| Crystal | Space group | Case | Theory | Remark | Result |
|---|---|---|---|---|---|
| gas-phase DEA reaction e⁻ + AgH → Ag⁻ + H | - | - | r²SCAN-D4//ωB97X-D3(BJ) | not checked against measurements | Eth (thermochemical, 0 K) 1.11 eV |
| *CH3CHCHC → *CH3CCHC + *H over Co(0001) | - | - | r²SCAN+rVV10//rev-vdW-DF2 | the same calculation in rev-vdW-DF2 missed its lab check | activation energy (Ea) relative to the adsorbed reactant state 0.61 eV |
| amorphous Ga-Zn mixed oxide with a molar Ga-to-Zn ratio of 1:5 | - | Zn atom (bonded to 4 O; 3.44 Å from the defect) at an O vacancy holding one H (charge -1; as H on metal; the missing O was bonded to 4 Zn; nearest metals Zn at 1.4 Å, Zn at 1.6 Å, Zn at 1.8 Å, Zn at 2.2 Å and Zn at 3.6 Å) | r²SCAN | not checked against measurements; a learned potential made the glass; metals trap two of the electrons, and in HSE06 such forms are almost never as stable as charge +1; without the cell's charged background, about 0.2 eV higher per unit of positive charge; with the core hole its sign may differ | Zn 1s binding energy shift without final-state effects, relative to the Zn average in the defect-free film 0.34 eV; change in the atom's initial-state Zn 1s binding energy on introducing the defect 0.03 eV |
| titanium aluminum carbide Ti5Al2C3 | R-3m, #166 | structure optimized with r2SCAN | LAK | - | average Fermi velocity 4.81 ×10⁵ m/s |